Simulation summary

[LDA + Kubo-Greenwood on PBEsol geometries] iridium (Ir) (Fm-3m), randomly distributed substitutional Ta on Ir sites, defect-to-lattice-site ratio 12.0:100, frozen ions, orientationally averaged (remark: spin-orbit coupling, which is left out, would probably raise it): ρ_0 = 37.0 uOhm cm, specific residual resistivity of the defects ρ_0/c = 3.1 μΩ cm per % of sites
[harmonic transition-state theory on rev-vdW-DF2] cleavage of SiH2I2* into SiH2I* and I* on the (100) face of Co/Si-terminated CoSi predosed with 2.6 acac per square nanometre, 1.56 nm² cell, acac: acetylacetonate (remark: this method missed its lab check on clean surfaces' barriers; the layer rearranges into a higher form than its reference, and a lower one may exist): log₁₀(k_−1/s⁻¹), reverse step, per site with θ = 1 for each reacting adsorbate, T = 300 °C = 10.6